Simulation summary

When gaseous GeMe2(SiH3) (name: dimethyl(silyl)germanium) is calculated with G0W0@ωB97X-D3(BJ)//ωB97X-D3(BJ) (remark: not checked against measurements), the BE of occupied level 1 (levels counted from the highest, degeneracies grouped) is 7.5 eV, the BE of occupied level 2 (levels counted from the highest, degeneracies grouped) is 9.9 eV, the BE of occupied level 3 (levels counted from the highest, degeneracies grouped) is 10.2 eV, the BE of occupied level 4 (levels counted from the highest, degeneracies grouped) is 10.8 eV, the BE of occupied level 5 (levels counted from the highest, degeneracies grouped) is 12.5 eV and the BE of occupied level 6 (levels counted from the highest, degeneracies grouped) is 14.0 eV. When gaseous PbI4 (name: lead tetraiodide) is calculated with G0W0@ωB97X-D3(BJ)//ωB97X-D3(BJ), the BE of occupied level 1 (levels counted from the highest, degeneracies grouped) is 10.0 eV. When gaseous As(SMe)3 (name: tris(methanethiolato)arsine) is calculated with G0W0@ωB97X-D3(BJ)//ωB97X-D3(BJ), the BE of occupied level 1 (levels counted from the highest, degeneracies grouped) is 8.6 eV, the BE of occupied level 2 (levels counted from the highest, degeneracies grouped) is 8.8 eV, the BE of occupied level 3 (levels counted from the highest, degeneracies grouped) is 9.1 eV, the BE of occupied level 4 (levels counted from the highest, degeneracies grouped) is 10.0 eV, the BE of occupied level 5 (levels counted from the highest, degeneracies grouped) is 11.1 eV and the BE of occupied level 6 (levels counted from the highest, degeneracies grouped) is 11.3 eV. When gaseous NiHF (name: fluorohydridonickel) is calculated with G0W0@ωB97X-D3(BJ)//ωB97X-D3(BJ) (remark: not checked against measurements), the BE of occupied level 1 (levels counted from the highest, degeneracies grouped) is 11.7 eV, the BE of occupied level 2 (levels counted from the highest, degeneracies grouped) is 12.1 eV, the BE of occupied level 3 (levels counted from the highest, degeneracies grouped) is 12.5 eV, the BE of occupied level 4 (levels counted from the highest, degeneracies grouped) is 12.6 eV, the BE of occupied level 5 (levels counted from the highest, degeneracies grouped) is 13.1 eV and the BE of occupied level 6 (levels counted from the highest, degeneracies grouped) is 13.3 eV. When gaseous PhCHO (name: benzaldehyde) is calculated with G0W0@ωB97X-D3(BJ)//ωB97X-D3(BJ), the BE of occupied level 1 (levels counted from the highest, degeneracies grouped) is 9.7 eV, the BE of occupied level 2 (levels counted from the highest, degeneracies grouped) is 10.2 eV, the BE of occupied level 3 (levels counted from the highest, degeneracies grouped) is 12.8 eV, the BE of occupied level 4 (levels counted from the highest, degeneracies grouped) is 13.1 eV, the BE of occupied level 5 (levels counted from the highest, degeneracies grouped) is 14.1 eV and the BE of occupied level 6 (levels counted from the highest, degeneracies grouped) is 15.0 eV. When gaseous SnCl2(OH) (name: dichloro(hydroxo)tin) is calculated with G0W0@ωB97X-D3(BJ)//ωB97X-D3(BJ) (remark: not checked against measurements), the BE of occupied level 1 (levels counted from the highest, degeneracies grouped) is 9.7 eV, the BE of occupied level 2 (levels counted from the highest, degeneracies grouped) is 11.9 eV, the BE of occupied level 3 (levels counted from the highest, degeneracies grouped) is 12.0 eV, the BE of occupied level 4 (levels counted from the highest, degeneracies grouped) is 12.0 eV, the BE of occupied level 5 (levels counted from the highest, degeneracies grouped) is 12.2 eV and the BE of occupied level 6 (levels counted from the highest, degeneracies grouped) is 12.4 eV. When gaseous SiOBr (name: bromooxosilicon) is calculated with G0W0@ωB97X-D3(BJ)//ωB97X-D3(BJ) (remark: not checked against measurements), the BE of occupied level 1 (levels counted from the highest, degeneracies grouped) is 10.1 eV, the BE of occupied level 2 (levels counted from the highest, degeneracies grouped) is 11.4 eV, the BE of occupied level 3 (levels counted from the highest, degeneracies grouped) is 11.7 eV, the BE of occupied level 4 (levels counted from the highest, degeneracies grouped) is 11.8 eV, the BE of occupied level 5 (levels counted from the highest, degeneracies grouped) is 12.6 eV and the BE of occupied level 6 (levels counted from the highest, degeneracies grouped) is 12.9 eV. When gaseous Si(SiH3)2 (name: bis(silyl)silicon) is calculated with G0W0@ωB97X-D3(BJ)//ωB97X-D3(BJ), the BE of occupied level 1 (levels counted from the highest, degeneracies grouped) is 8.8 eV, the BE of occupied level 2 (levels counted from the highest, degeneracies grouped) is 9.7 eV, the BE of occupied level 3 (levels counted from the highest, degeneracies grouped) is 12.3 eV, the BE of occupied level 4 (levels counted from the highest, degeneracies grouped) is 12.9 eV, the BE of occupied level 5 (levels counted from the highest, degeneracies grouped) is 14.9 eV and the BE of occupied level 6 (levels counted from the highest, degeneracies grouped) is 17.5 eV.